HSE06 predicts that ScAl3N4 (P-43m) has a bulk modulus B of 192 GPa.

PBEsol gives La2Y4Sn3O2 (#139) a bulk modulus B of 76 GPa.

PET-OMat-S (machine-learned potential) gives Ca3NiIn3Ge2 (#189) a bulk modulus B of 50 GPa.

SevenNet-l3i5 (machine-learned potential) predicts that V2CS (R-3m) has a bulk modulus B of 207 GPa.

PET-OMAD-S (machine-learned potential) gives Zr5TiSi4 (#83) a bulk modulus B of 121 GPa.

PET-OMat-S (machine-learned potential) gives InGa4P2As3 (#119) a bulk modulus B of 62 GPa.

MACE-MPA-0 (machine-learned potential) predicts that Ni5Co6 (#12) has a bulk modulus B of 221 GPa.

MACE-MPA-0 (machine-learned potential) predicts that CrMnAl (I4mm) has a bulk modulus B of 150 GPa.

SevenNet-l3i5 (machine-learned potential) gives Zr2TiPdNi3P4 (#6) a bulk modulus B of 147 GPa.

PBEsol predicts that MgY2Ni9 (#160) has a bulk modulus B of 152 GPa.

PET-OMAD-S (machine-learned potential) gives Cd4SeTe3 (#38) a bulk modulus B of 43 GPa.

r²SCAN+D3(BJ) predicts that Li2IrBr6 (#162) has a bulk modulus B of 18 GPa.

PBEsol predicts that MgHgZn6S4Se4 (Fmm2) has a bulk modulus B of 66 GPa.

PET-OMAD-S (machine-learned potential) gives Ba2GaSe (#63) a bulk modulus B of 29 GPa.

MACE-MPA-0 (machine-learned potential) gives Mg4La4BiSb3O2 (#38) a bulk modulus B of 58 GPa.

PBEsol gives Mn5Fe2Ni3 (#65) a bulk modulus B of 192 GPa.